DFT results

The recoil ejection of Al(OH) from the surface of AlN(10-10), with one OH on each top Al and one H on each top N (kick along the outward normal to the group Al(OH) as a whole, which has 3 Al-N bonds to the surface and whose Al lies 2.16 Å below the highest atom, 0.93 nm² cell at 0 K, one trajectory after a recoil of 15.55 eV) was studied in r²SCAN molecular dynamics, where its Al(OH) kinetic energy perpendicular to the surface at 6.57 fs equals 13.90 eV, its Al(OH) kinetic energy perpendicular to the surface at 13.5 fs equals 10.70 eV, its Al(OH) kinetic energy perpendicular to the surface at 21.32 fs equals 7.55 eV, its Al(OH) kinetic energy perpendicular to the surface at 31.78 fs equals 4.64 eV, its Al(OH) kinetic energy perpendicular to the surface at 43.78 fs equals 2.88 eV and its Al(OH) kinetic energy perpendicular to the surface at 58.78 fs equals 1.70 eV.